We ran HSE06 on CsLiThF6 in P312 and found that its calculated minimum direct band gap is 8.40 eV, its calculated Eg^SOC is 7.94 eV and its calculated direct band gap with SOC is 8.22 eV.
We ran HSE06 on rhombohedral KLi2LaBr6 in R3 and found that its calculated minimum direct band gap is 5.54 eV, its calculated Eg^SOC is 5.34 eV and its calculated direct band gap with SOC is 5.38 eV.
We ran HSE06 on monoclinic SbTeAt in C2/m and found that its calculated minimum direct band gap is 1.24 eV, its calculated Eg^SOC is 0.43 eV and its calculated direct band gap with SOC is 0.43 eV.
We ran HSE06 on orthorhombic strontium hexafluorozirconate in Cmme and found that its calculated minimum direct band gap is 8.72 eV and its calculated Eg^SOC is 8.71 eV.
We ran HSE06 on triclinic TaPCl10 in P-1 and found that its calculated minimum direct band gap is 3.94 eV, its calculated Eg^SOC is 3.86 eV and its calculated direct band gap with SOC is 3.90 eV.
We ran HSE06 on triclinic RbSn2VF8 in P-1 and found that its calculated minimum direct band gap is 3.32 eV and its calculated Eg^SOC is 3.26 eV.
We ran r2SCAN on K3NaCu2F9 in P-3m1 and found that its calculated minimum direct band gap is 0.67 eV.
We ran HSE06 on rhombohedral HoZnPO in R-3m (remark: 4f levels left out) and found that its calculated minimum direct band gap is 1.97 eV.
We ran HSE06 on BaCu(CO3)F2 in Pbcm and found that its calculated minimum direct band gap is 3.99 eV.
We ran HSE06 on monoclinic K2Ba2O3 in C2/m and found that its calculated minimum direct band gap is 2.66 eV and its calculated Eg^SOC is 2.23 eV.
When monoclinic KNaCe2Br8 in P2/m is calculated with r2SCAN+U, the calculated minimum direct band gap is 2.08 eV.
We ran HSE06 on triclinic barium germanate in P-1 and found that its calculated minimum direct band gap is 5.24 eV and its calculated Eg^SOC is 5.23 eV.
We ran HSE06 on Li2PuAlH8 in P-1 and found that its calculated minimum direct band gap is 1.11 eV.
We ran HSE06 on K5NpO5 in C2 and found that its calculated minimum direct band gap is 2.12 eV.
We ran HSE06 on orthorhombic Cs2LiNd(BO3)2 in Pbcm (remark: 4f levels left out) and found that its calculated minimum direct band gap is 6.34 eV.
When cubic Ba2CoNpO6 in Fm-3m is calculated with HSE06, the calculated minimum direct band gap is 3.33 eV.
We ran r2SCAN on LiScCr2O8 in I-4m2 and found that its calculated minimum direct band gap is 2.09 eV.
We ran r2SCAN+U on monoclinic K2UBr4Cl2 in C2/m and found that its calculated minimum direct band gap is 1.81 eV and its calculated Eg^SOC is 1.60 eV.
When hexagonal GdTmH2Cl4 in P-6m2 is calculated with HSE06 (remark: 4f levels left out), the calculated minimum direct band gap is 5.31 eV.
We ran HSE06 on monoclinic NbOIBrCl in C2 and found that its calculated minimum direct band gap is 2.10 eV, its calculated Eg^SOC is 1.98 eV and its calculated direct band gap with SOC is 1.98 eV.
We ran HSE06 on tetragonal Sm2ReO5 in P4/n (remark: 4f levels left out) and found that its calculated minimum direct band gap is 2.02 eV, its calculated Eg^SOC is 1.88 eV and its calculated direct band gap with SOC is 1.88 eV.
We ran HSE06 on RbNaSO4 in P31c and found that its calculated minimum direct band gap is 6.50 eV and its calculated Eg^SOC is 6.50 eV.
When In2GeTe in I-42d is calculated with HSE06, the calculated minimum direct band gap is 0.49 eV, the calculated Eg^SOC is 0.31 eV and the calculated direct band gap with SOC is 0.31 eV.
When triclinic SrAg2SnSe3S in P1 is calculated with HSE06, the calculated minimum direct band gap is 1.21 eV, the calculated Eg^SOC is 0.72 eV and the calculated direct band gap with SOC is 1.21 eV.
When CsRbGeOSe2 in P-1 is calculated with HSE06, the calculated minimum direct band gap is 3.46 eV and the calculated Eg^SOC is 3.27 eV.
We ran HSE06 on trigonal YZnNpO6 in P-31c and found that its calculated minimum direct band gap is 2.87 eV, its calculated Eg^SOC is 2.56 eV and its calculated direct band gap with SOC is 2.59 eV.
We ran HSE06 on tetragonal Mn5Si3O12 in I4_1/a and found that its calculated minimum direct band gap is 2.79 eV.
When MnF2 in P42/nmc is calculated with r2SCAN+U, the calculated minimum direct band gap is 4.06 eV. In experiments on MnF2 (rutile, P42/mnm), the band gap is 9.0 eV.
We ran HSE06 on orthorhombic Ca2GaRhO5 in Cmc2_1 and found that its calculated minimum direct band gap is 3.32 eV and its calculated Eg^SOC is 3.32 eV.
We ran HSE06 on orthorhombic SrCeAgSe3 in Cmcm and found that its calculated minimum direct band gap is 2.61 eV.
We ran r2SCAN+rVV10 on monoclinic K2Tl3InBr6 in C2/m and found that its calculated minimum direct band gap is 2.37 eV and its calculated Eg^SOC is 2.23 eV.
We ran HSE06 on beta-Ba3Ge4 in P42/mnm and found that its calculated minimum direct band gap is 0.37 eV, its calculated Eg^SOC is 0.31 eV and its calculated direct band gap with SOC is 0.36 eV.